DFT results

1. sapphire (Al2O3), Ga substituting for Al neighboring La substituting for Al, charge +2, spin 1, about C1 symmetry, nucleus: O with 3 Al at 1.87 to 1.99 Å, with the most spin: r2SCAN on HSE06 geometries ¹⁷O NQCC -8.36 MHz, integrated spin magnetization in the atom's Voronoi volume 0.537 electrons
2. *CH3OH → *CH2OH + *H on PF3*-precovered Ir(111), 2.9 PF3* nm⁻², slab area 1.03 × 10⁻¹⁴ cm² per cell: harmonic transition-state theory on rev-vdW-DF2 (remark: this method missed its lab check on clean surfaces' barriers) lg(k_fwd/s⁻¹) at 200 °C 6.3, lg(k_fwd/s⁻¹) at 300 °C 7.5, lg(k_fwd/s⁻¹) at 400 °C 8.3, log10 of the reverse rate coefficient in s⁻¹ per surface site at 300 °C, for unit coverages of the reacting species 5.7
3. gas-phase oxidative addition Rh(C2H4)2(acac) + PH3 → RhH(C2H4)2(acac)(PH2), acac = pentane-2,4-dionate, acac: acetylacetonate: r2SCAN-D4//ωB97X-D3(BJ) (remark: the same calculation in ωB97M-V missed its lab check on activation energies) activation enthalpy at 298 K relative to the separated reactants on the singlet surface 33.7 kJ/mol
4. hydroxylated monoclinic HfO2(-111) surface (2.3 terminal OH/nm², 2.3 bridging OH/nm²), Zn atom (bonded to 2 O of the surface) of the adsorbed product of the step O-H* + O-ZnEt* → (O)2Zn* + C2H6 (earlier: ZnEt2 binds at O-H and loses Et as C2H6), θ = 0.76 nm⁻²: r2SCAN ΔSCF on r2SCAN+rVV10 geometries (remark: not checked against measurements; the product may have lower forms) Zn 2p3/2 binding energy shift with respect to the Zn atom bonded to 2 C in ZnEt2 vapour -0.43 eV, initial-state part of the Zn 2p3/2 shift (relative to Zn bonded to 2 C in gaseous ZnEt2) 0.73 eV, final-state (screening) part of the Zn 2p3/2 shift (relative to Zn bonded to 2 C in gaseous ZnEt2) -1.16 eV
5. GaN, In substituting for Ga neighboring Zn substituting for Ga, M_tot = 1 μ_B at q = 0, M_tot = 0 μ_B at q = -1: DFT (r2SCAN) (remark: such energies were too low in their lab check) vertical emission energy for radiative electron capture at charge state 0 1.96 eV, vertical absorption energy for exciting an electron from the defect at charge -1 to the conduction band 2.33 eV, vertical excitation energy from the VBM to the defect level, initial charge state 0 0.41 eV
6. bare Ni(111), ordered monolayer of the thiol C11H24OS (R-SH → RS* + ½ H2, R = 11-hydroxyundecyl): r2SCAN+rVV10 on rev-vdW-DF2 geometries (remark: not checked against measurements; a small difference, which magnifies errors) ΔE per added molecule (3.85 → 4.81 molecules/nm², ΔE < 0 favorable) -2.5 eV, ΔE per added molecule (4.81 → 5.50 molecules/nm², ΔE < 0 favorable) -3.0 eV
7. second transition state in the aqueous cleavage of the Si-O bond of Si(OH)F2-OH by water, 3 further explicit waters, in pure water, associative path; at this point: H transfer: B3LYP-D4/C-PCM length of the Si–O bond to the leaving group 1.673 Å, abs(ν_imag) 538 cm^-1
8. In-Ga-Zn oxide (amorphous, 5:1:6 metal atomic ratio), In atom (bonded to 5 O; 3.64 Å from the defect) at interstitial H (charge +1; as a hydroxyl; nearest metals Zn at 2.4 Å, In at 2.5 Å, In at 2.6 Å, In at 2.7 Å and In at 3.0 Å): DFT (r2SCAN) (remark: such values missed their lab check, which had only other elements; a learned potential made the glass; the structure isn't a minimum in HSE06) C_Q (e²qQ/h) of ¹¹⁵In 234 MHz, EFG asymmetry parameter η 0.79
9. Ru (space group P63/mmc), C-O interstitial pair, 96-atom host supercell: RPBE on rescaled r2SCAN geometries (remark: not checked against measurements; may not be converged with the cell's size) E_bind for the most energetically favourable geometry found (positive if bound) 0.025 eV
10. monoclinic Ga2O3, Hf substituting for Ga neighboring the O self-interstitial, lowest-energy configuration for each charge state: hybrid DFT (HSE06) (remark: not checked against measurements) ΔE_form at ε_vol = -1.5% (hydrostatic), q = -1, E_F at VBM 314 meV, ΔE_form at ε_vol = +1.5% (hydrostatic), q = -1, E_F at VBM -306 meV, formation enthalpy change of the defect in charge state -1 with +2% equibiaxial strain in the (001) plane, Fermi energy at the valence-band edge -699 meV, strain-induced shift in formation energy for charge state q = -1 with E_F at the valence band maximum, uniaxial stress along [100], ε = -1% 51 meV, strain-induced shift in formation energy for charge state q = -1 with E_F at the valence band maximum, uniaxial stress along [100], ε = +1% -54 meV
11. protonolysis reaction AlF2I(g) + HI(g) → AlFI2(g) + HF(g): ωB97M-V//ωB97X-D3(BJ) 298 K reaction enthalpy 38.1 kJ/mol, Gibbs free energy of reaction at 100 °C and 1 bar 39.7 kJ/mol, Gibbs free energy of reaction at 200 °C and 1 bar 40.4 kJ/mol, Gibbs free energy of reaction at 300 °C and 1 bar 41.0 kJ/mol, Gibbs free energy of reaction at 400 °C and 1 bar 41.7 kJ/mol
12. α-cristobalite SiO2(101) with OSiMe3 and OH coverages of 2.4 and 2.4 nm⁻², S atom (in O2S; bonded to 2 O, and to C of the surface) of reacted SO2 (turned into CH3O2S (with CH3 from the slab, on Si)), θ = 0.61 nm⁻²: r2SCAN on r2SCAN+rVV10 geometries (remark: one of several forms of this termination; other products may be lower) ground-state Bader charge of S 1.89 e, S Bader charge (core-hole state, incl. hole charge) 1.46 e, adsorbate Bader electron gain in the core-hole state (overstates charge transfer) 0.56
13. ZrB2 (space group P6/mmm), Cd migration by the interstitial mechanism: DFT (r2SCAN) (remark: not checked against measurements; a lower path may be missing) diffusion barrier along [001] 4.88 eV, upper bound on the barrier to 3D long-range migration, E_m 4.91 eV, interstitial migration energy E_m along a path that never takes a substitutional site 0.21 eV
14. reaction Ni(CH2CHCH2)(Cp)* → Ni(CH2CHCH2)* + (Cp)* on Al/Ni-terminated NiAl(110) precovered with 10.7 H per nm², slab area 0.94 × 10⁻¹⁴ cm² per cell: RPBE//rev-vdW-DF2 (remark: a lower path may have been missed; DFT didn't follow the whole path; the reactant is unbound in this method, so this means little) activation barrier relative to the adsorbed reactant 1.13 eV
15. C_i near the SiO2/4H-SiC(11-20) interface, 1.3 Å into the amorphous SiO2 from interface 2, bonded to 1 C + 1 H + 1 O + 1 Si at charge +2, bonded to 1 O + 2 Si at charge -2, Fermi level at the VBM of 4H-SiC, against graphite: DFT (r2SCAN) (remark: one site in one model; includes a wider rearrangement of the stack; not checked against measurements) E_f (q = -1) 6.92 eV, E_f (q = -2) 10.25 eV
16. In-Ga-Zn oxide (amorphous, 1:3:2 metal atomic ratio), O atom (bonded to 1 In and 2 Ga; 2.79 Å from the defect) at an O vacancy holding one H (charge -1; as H on metal; the missing O was bonded to 2 Ga and 2 Zn; nearest metals Ga at 1.8 Å, Zn at 2.2 Å, Ga at 2.4 Å, Zn at 3.3 Å and Ga at 3.6 Å): HSE06 on r2SCAN geometries (remark: such values missed their lab check; a learned potential made the glass; metals trap two of the electrons, and in HSE06 such forms are almost never as stable as charge +1) ¹⁷O QCC (C_Q) 5.11 MHz